compound & symmetry & theory & result \\
\hline
rhombohedral Hg$_{4}$Rb$_{3}$CsBr$_{12}$ & R32, No. 155 & r2SCAN+rVV10 & mean Bader basin volume (Cs) 40.6 Å³; mean Bader basin volume (Rb) 28.7 Å³; mean Bader basin volume (Hg) 30.1 Å³; mean Bader basin volume (Br) 44.2 Å³ \\
orthorhombic Ga$_{2}$Rh$_{3}$Cr & Cmmm, No. 65 & r2SCAN meta-GGA & mean Bader basin volume (Cr) 10.2 Å³; mean Bader basin volume (Rh) 16.6 Å³; mean Bader basin volume (Ga) 10.9 Å³ \\
orthorhombic RhNdGe$_{2}$ & Cmcm, No. 63 & r2SCAN meta-GGA & mean Bader basin volume (Nd) 20.3 Å³; mean Bader basin volume (Rh) 20.0 Å³; mean Bader basin volume (Ge) 19.8 Å³ \\
orthorhombic NiMgF$_{4}$ & Cmmm, No. 65 & r2SCAN+U & mean Bader basin volume (Mg) 4.5 Å³; mean Bader basin volume (Ni) 8.8 Å³; mean Bader basin volume (F) 13.2 Å³ \\